{"formula": "VOF3", "sg": "P21/c", "case": "(001) surface, ending in F over F", "xc": "r2SCAN+rVV10", "scalar surface stress ½ Tr f (positive if tensile) [N/m]": -0.1}
{"formula": "GaLiCl4(001)", "sg": "P21/c, monoclinic", "case": "top layer 2 Cl, then Li", "xc": "DFT (r2SCAN)", "scalar surface stress ½ Tr f (positive if tensile) [N/m]": 0.0}
{"formula": "LaSiP3(001)", "sg": "P21/c, monoclinic", "case": "top layer P, then Si", "xc": "DFT (r2SCAN)", "scalar surface stress ½ Tr f (positive if tensile) [N/m]": 0.4}
{"formula": "Sn3Pu(110)", "sg": "Pm-3m, cubic", "case": "top layer a half-occupied layer of PuSn, then 2 Sn", "xc": "DFT (r2SCAN)", "scalar surface stress ½ Tr f (positive if tensile) [N/m]": 1.0}
{"formula": "Pt2Eu(111)", "sg": "Fd-3m, cubic", "case": "top layer a half-occupied layer of Pt, then Eu", "xc": "DFT (r2SCAN)", "scalar surface stress ½ Tr f (positive if tensile) [N/m]": 2.3}
{"formula": "SnBa2S4(010)", "sg": "P21/c, monoclinic", "case": "top layer S, then S", "xc": "r2SCAN+rVV10", "scalar surface stress ½ Tr f (positive if tensile) [N/m]": 0.6}
{"formula": "alpha-Ta5Si3", "sg": "I4/mcm", "case": "(100) surface, ending in Ta over Si", "xc": "DFT (r2SCAN)", "scalar surface stress ½ Tr f (positive if tensile) [N/m]": 2.9}
{"formula": "Co2HfSi2(001)", "sg": "I4/mmm, tetragonal", "case": "top layer a half-occupied layer of Hf, then Si", "xc": "DFT (r2SCAN)", "scalar surface stress ½ Tr f (positive if tensile) [N/m]": 1.1}
{"formula": "Ni16V6Si7 G-phase(100)", "case": "top layer a half-occupied layer of Si, then V", "xc": "DFT (r2SCAN)", "scalar surface stress ½ Tr f (positive if tensile) [N/m]": 1.9}
{"formula": "V2AlO4(001)", "sg": "I41/amd, tetragonal", "case": "top layer a half-occupied layer of Al, then V2O4", "xc": "DFT (r2SCAN)", "scalar surface stress ½ Tr f (positive if tensile) [N/m]": 1.2}
{"formula": "NiGdP(10-10)", "sg": "P63/mmc, hexagonal", "case": "top layer 0.5 Gd (out of 2 Gd), then Ni (out of NiP), P (out of NiP), 1.5 Gd (out of 2 Gd) and NiP", "xc": "DFT (r2SCAN)", "scalar surface stress ½ Tr f (positive if tensile) [N/m]": -0.5}
{"formula": "Cu2Rb3Cl7(001)", "sg": "Ccce, orthorhombic", "case": "top layer 2 Cl, then Rb3Cu2Cl3", "xc": "r2SCAN+rVV10", "scalar surface stress ½ Tr f (positive if tensile) [N/m]": 0.2}
{"formula": "Ru2Ge3(010)", "sg": "Pbcn, orthorhombic", "case": "top layer 2 Ge, then 2 Ru", "xc": "DFT (r2SCAN)", "scalar surface stress ½ Tr f (positive if tensile) [N/m]": -1.4}
{"formula": "anti-CdI2-type Ti2O", "sg": "P-3m1", "case": "(0001) surface, ending in half a plane of O over Ti", "xc": "DFT (r2SCAN)", "scalar surface stress ½ Tr f (positive if tensile) [N/m]": -0.4}
{"formula": "Ni8Pd", "sg": "I4/mmm", "case": "(301) surface, ending in Ni8Pd over Ni8Pd", "xc": "DFT (r2SCAN)", "scalar surface stress ½ Tr f (positive if tensile) [N/m]": 2.0}
{"formula": "In6MgCa5(001)", "sg": "Immm, orthorhombic", "case": "top layer Ca, then CaIn2", "xc": "DFT (r2SCAN)", "scalar surface stress ½ Tr f (positive if tensile) [N/m]": 0.7}
{"formula": "Ga3Rh(100)", "sg": "P42/mnm, tetragonal", "case": "top layer a half-occupied layer of Ga, then 2 Ga and Rh", "xc": "DFT (r2SCAN)", "scalar surface stress ½ Tr f (positive if tensile) [N/m]": 0.7}
{"formula": "AgMg3Sr4(104)", "sg": "P4/mmm, tetragonal", "case": "top layer AgMg3Sr4, then AgMg3Sr4", "xc": "DFT (r2SCAN)", "scalar surface stress ½ Tr f (positive if tensile) [N/m]": 0.1}
{"formula": "Rh2MnAl", "sg": "Fm-3m", "case": "(110) surface, ending in Rh2MnAl over Rh2MnAl", "xc": "DFT (r2SCAN)", "scalar surface stress ½ Tr f (positive if tensile) [N/m]": 2.6}
{"formula": "Ti3Zn2O8(111)", "sg": "C2/m, monoclinic", "case": "top layer O, then O and Ti", "xc": "DFT (r2SCAN)", "scalar surface stress ½ Tr f (positive if tensile) [N/m]": 0.0}
{"formula": "LuNi2Si2", "sg": "I4/mmm", "case": "(103) surface, ending in Ni over Si", "xc": "DFT (r2SCAN)", "scalar surface stress ½ Tr f (positive if tensile) [N/m]": 0.8}
{"formula": "Pu2C3(100)", "sg": "I-43d, cubic", "case": "top layer a half-occupied layer of C, then Pu2C", "xc": "DFT (r2SCAN)", "scalar surface stress ½ Tr f (positive if tensile) [N/m]": -0.4}
{"formula": "HfTaSn", "sg": "I4/mmm", "case": "(101) surface, ending in half a plane of Ta over Sn", "xc": "DFT (r2SCAN)", "scalar surface stress ½ Tr f (positive if tensile) [N/m]": 1.9}
{"formula": "MnCsI3(10-10)", "sg": "P63/mmc, hexagonal", "case": "top layer CsI, then 2 I", "xc": "r2SCAN+U+rVV10", "scalar surface stress ½ Tr f (positive if tensile) [N/m]": 0.0}
{"formula": "InPtSr(001)", "sg": "Pnma, orthorhombic", "case": "top layer Sr, then Pt", "xc": "DFT (r2SCAN)", "scalar surface stress ½ Tr f (positive if tensile) [N/m]": 0.9}
{"formula": "LaRu2B2", "sg": "Fddd", "case": "(010) surface, ending in B over LaRu2", "xc": "DFT (r2SCAN)", "scalar surface stress ½ Tr f (positive if tensile) [N/m]": 2.8}
{"formula": "Ba2MgAs2", "sg": "Cmc21", "case": "(130) surface, ending in Ba over Mg", "xc": "r2SCAN+rVV10", "scalar surface stress ½ Tr f (positive if tensile) [N/m]": 0.5}
{"formula": "BeP2(001)", "sg": "P41212, tetragonal", "case": "top layer BeP, then 2 P", "xc": "DFT (r2SCAN)", "scalar surface stress ½ Tr f (positive if tensile) [N/m]": 0.0}
{"formula": "Ag3PS4", "sg": "Pmn21", "case": "(110) surface, ending in Ag over AgS2", "xc": "DFT (r2SCAN)", "scalar surface stress ½ Tr f (positive if tensile) [N/m]": -0.6}
{"formula": "CoLaGe2(131)", "sg": "Cmcm, orthorhombic", "case": "top layer Co, then Ge", "xc": "DFT (r2SCAN)", "scalar surface stress ½ Tr f (positive if tensile) [N/m]": 0.6}
{"formula": "Sb2Se3", "sg": "Fdd2", "case": "(110) surface, ending in SbSe over Se", "xc": "r2SCAN+rVV10", "scalar surface stress ½ Tr f (positive if tensile) [N/m]": -0.4}
{"formula": "ramsdellite TiO2(101)", "case": "top layer O, then TiO", "xc": "DFT (r2SCAN)", "scalar surface stress ½ Tr f (positive if tensile) [N/m]": -0.4}